At the hybrid DFT (HSE06) level, Bi substituting for Ge in SrInGeH [P3m1] (1 in 9) shows a computed maximum bandgap in the neighbourhood of the Fermi energy of 0.842 eV and a computed HOMO-LUMO energy gap ΔEHL of 0.000 eV.
According to DFT (r2SCAN), monoclinic Co2Fe [C2/m] has a volume per atom of 11.3 Å3/atom.